Relaxed structures from a DFT study of one F atom on free-standing monolayer 1H-MoS2 with two S vacancies, one in each face and as close as they can be

They can include metastable forms, forms that only their symmetry keeps from distorting, and reference structures, such as a clean host or a free molecule. Many lattices were held, and may come from another functional. Learned potentials proposed many of the starting structures, and made any amorphous part.

A sheet (1 F, 27 Mo and 52 S atoms, net moment 1 μB), relaxed in r2SCAN+rVV10:
80
Lattice="14.2902 8.2505 0 -14.2902 8.2505 0 0 0 17" pbc="T T F"
S 1.557 2.658 6.14
S -4.736 2.762 6.148
S 4.769 2.766 6.139
S -9.542 5.542 6.148
S -6.342 5.522 6.146
S -3.15 5.487 6.145
S 0.013 5.484 6.146
S 3.179 5.494 6.139
S 6.37 5.525 6.14
S 9.573 5.537 6.15
S -11.213 8.29 6.144
S -7.952 8.278 6.143
S -4.75 8.268 6.147
S -1.572 8.266 6.148
S 1.599 8.268 6.146
S 4.776 8.277 6.145
S 7.987 8.281 6.145
S -6.33 11.026 6.145
S -3.141 11.046 6.15
S 6.359 11.028 6.146
S 3.162 11.053 6.148
S 1.523 13.886 6.149
S -1.529 2.647 6.153
S 11.251 8.286 6.153
S 0.01 11.04 6.155
S -1.499 13.865 6.164
Mo -1.414 0.836 7.712
Mo 1.452 0.845 7.697
Mo -3.141 3.644 7.704
Mo 0.016 3.624 7.698
Mo 3.171 3.648 7.694
Mo -6.335 3.686 7.702
Mo 6.363 3.688 7.697
Mo -7.941 6.446 7.701
Mo -4.742 6.425 7.701
Mo -1.569 6.417 7.701
Mo 1.598 6.419 7.697
Mo 4.77 6.43 7.696
Mo 7.966 6.445 7.698
Mo -11.145 6.475 7.704
Mo 11.174 6.463 7.715
Mo -9.554 9.195 7.698
Mo -6.348 9.188 7.7
Mo -3.159 9.194 7.702
Mo 0.015 9.192 7.706
Mo 3.182 9.202 7.7
Mo 6.377 9.19 7.7
Mo 9.588 9.191 7.707
Mo -4.737 11.949 7.703
Mo -1.558 11.967 7.722
Mo 1.572 11.984 7.708
Mo 4.762 11.954 7.701
Mo 0.017 14.897 7.704
S 1.56 2.657 9.249
S -1.521 13.848 9.241
S -1.523 2.659 9.258
S -4.738 2.766 9.261
S 4.766 2.769 9.254
S -9.538 5.54 9.256
S -6.342 5.524 9.257
S -3.15 5.491 9.258
S 0.016 5.484 9.251
S 3.18 5.492 9.252
S 6.366 5.525 9.253
S 9.553 5.539 9.256
S -11.214 8.294 9.256
S -7.954 8.28 9.257
S -4.752 8.267 9.255
S -1.574 8.262 9.258
S 1.604 8.262 9.256
S 4.776 8.272 9.252
S 7.98 8.276 9.258
S 11.248 8.29 9.266
S -6.336 11.025 9.257
S -3.155 11.028 9.265
S 0.022 11.029 9.27
S 3.169 11.048 9.258
S 6.359 11.026 9.257
S 1.534 13.873 9.256
F -2.183 13.567 10.861

A sheet (1 F, 27 Mo and 52 S atoms, net moment 1 μB), relaxed in r2SCAN+rVV10:
80
Lattice="14.2902 8.2505 0 -14.2902 8.2505 0 0 0 17" pbc="T T F"
S -1.536 2.696 6.931
S 1.533 2.696 6.932
S -4.745 2.765 6.925
S 4.743 2.765 6.926
S -9.564 5.541 6.929
S -6.36 5.524 6.918
S -3.167 5.499 6.925
S -0.001 5.497 6.936
S 3.165 5.499 6.926
S 6.358 5.525 6.918
S 9.562 5.541 6.928
S -7.978 8.279 6.922
S -4.769 8.273 6.919
S -1.588 8.267 6.926
S 1.585 8.267 6.926
S 4.767 8.273 6.92
S 7.976 8.279 6.92
S -6.35 11.029 6.919
S -3.157 11.042 6.927
S -0.001 11.035 6.937
S 3.155 11.042 6.927
S 6.348 11.029 6.919
S -11.247 8.298 6.955
S 11.245 8.299 6.954
S -1.516 13.841 6.957
S 1.513 13.84 6.957
Mo -1.45 0.931 8.513
Mo 1.446 0.93 8.513
Mo -6.348 3.689 8.476
Mo -3.156 3.663 8.49
Mo -0.002 3.655 8.504
Mo 3.153 3.663 8.491
Mo 6.346 3.689 8.476
Mo -7.958 6.444 8.477
Mo -4.765 6.432 8.475
Mo -1.589 6.428 8.485
Mo 1.586 6.428 8.485
Mo 4.763 6.433 8.475
Mo 7.956 6.444 8.475
Mo -11.162 6.459 8.496
Mo 11.16 6.459 8.494
Mo -9.571 9.192 8.49
Mo -6.367 9.191 8.473
Mo -3.177 9.194 8.478
Mo -0.001 9.188 8.487
Mo 3.174 9.194 8.478
Mo 6.366 9.19 8.473
Mo 9.569 9.193 8.488
Mo -4.755 11.949 8.479
Mo 4.752 11.948 8.48
Mo -1.577 11.959 8.501
Mo 1.574 11.959 8.502
Mo -0.001 14.744 8.561
F -0.001 0.002 9.835
S -4.758 2.769 10.039
S 4.756 2.77 10.04
S -9.547 5.535 10.038
S -6.359 5.525 10.031
S -3.178 5.509 10.038
S -0.002 5.513 10.049
S 3.176 5.51 10.038
S 6.358 5.526 10.031
S 9.545 5.535 10.036
S -11.193 8.291 10.048
S -7.963 8.278 10.034
S -4.773 8.272 10.029
S -1.594 8.268 10.04
S 1.591 8.269 10.04
S 4.772 8.272 10.029
S 7.962 8.278 10.033
S 11.19 8.292 10.046
S -6.353 11.026 10.031
S -3.176 11.027 10.041
S 3.173 11.026 10.042
S 6.351 11.025 10.031
S -1.576 2.723 10.069
S 1.571 2.722 10.069
S -0.002 11.02 10.052
S -1.574 13.792 10.081
S 1.57 13.791 10.082
